Si dangling bond (backed by three O) with added F near the interface of SiO2 on Si0.5Ge0.5(001) strained to Si, z = 3.2 Å into amorphous SiO2, with z = 0 at interface 2
functional: HISS
remark: one site in one model; shallow levels aren't counted; a lower structure may be missing
stable charge state across the Si0.5Ge0.5 band gap: 0.00 e